With DFT-HSE06, we obtain for SiGe₂N₄ (space group P2₁/m) (remark: doubtful: it includes the strain energy of another functional's geometry) an excess enthalpy over a mechanical mixture of P63/m Ge₃N₄ and P63/m Si₃N₄ of 8.477 meV/atom.